Calculations on Ta2WPtSi4 (Pm, #6) with DFT (PBE) yield a density of states within about 0.4 eV of the Fermi energy of 0.556 states/eV per atom.
With DFT (PBE), we obtain for Mg6HgSn (P4/mmm, #123) a density of states within about 0.4 eV of the Fermi energy of 0.387 states/eV per atom.
With WC, we obtain for the point defect Ge_P in Ca2Sc2CP2 (P-6m2, #187) (25% Ge substitution) a density of states within about 0.4 eV of the Fermi energy of 0.283 states/eV per atom.
With rev-vdW-DF2, we obtain for FeB-type HfSi (Pnma, #62) a density of states within about 0.4 eV of the Fermi energy of 0.280 states/eV per atom.
Calculations on Sn substituting for In in Au3In (Pmmn) (25% Sn) with DFT (r2SCAN) yield a density of states within about 0.4 eV of the Fermi energy of 0.307 states/eV per atom.
With DFT (r2SCAN), we obtain for a 2D sheet of Y2C2IBr a density of states within about 0.4 eV of the Fermi energy of 0.249 states/eV per atom.
With r2SCAN+rVV10, we obtain for the point defect Bi_Ta in TaSnSe4 (P-3m1, #164) (1 of 4 replaced) a density of states within about 0.4 eV of the Fermi energy of 0.210 states/eV per atom.
With rSCAN, we obtain for Ti2MnFe9N3 (P-3m1, #164) (remark: doubtful) a density of states within about 0.4 eV of the Fermi energy of 0.794 states/eV per atom, a spin polarisation in the vicinity of the Fermi level of -54.51 % and a largest local magnetic moment (spin contribution) of 3.672 Bohr magnetons.
Calculations on TaNbN2 (P-6m2, #187) with DFT (PBE) yield a density of states within about 0.4 eV of the Fermi energy of 0.086 states/eV per atom.
Calculations on a neutral Ge vacancy (site 2 of 3) in Si2CGe (P3m1) (36-atom cell) with DFT (PBEsol) yield a density of states within about 0.4 eV of the Fermi energy of 0.213 states/eV per atom.
With DFT (PBE), we obtain for the point defect As_Si in NaAlSi (Cmme, #67) (-1% (110) epitaxial strain, dopant fraction 1/8) a density of states within about 0.4 eV of the Fermi energy of 0.152 states/eV per atom.
With MS2, we obtain for NbWSSe3 (P3m1) (remark: doubtful) a density of states within about 0.4 eV of the Fermi energy of 0.396 states/eV per atom.
Calculations on 4H-BaRuO3 (P63/mmc) with DFT (PBE) (remark: doubtful) yield a density of states within about 0.4 eV of the Fermi energy of 0.594 states/eV per atom.
With MS2, we obtain for Ti2GeSi3 (C222, #21) a density of states within about 0.4 eV of the Fermi energy of 0.349 states/eV per atom.
Calculations on a neutral P-on-Te antisite (site 2 of 2) in P4Te3 (R-3m) (28-atom cell) with PBE+D3(BJ) yield a density of states within about 0.4 eV of the Fermi energy of 0.268 states/eV per atom.
With r2SCAN+rVV10, we obtain for a neutral B vacancy in LiBSTe (Pmm2) (32-atom cell) a density of states within about 0.4 eV of the Fermi energy of 0.125 states/eV per atom.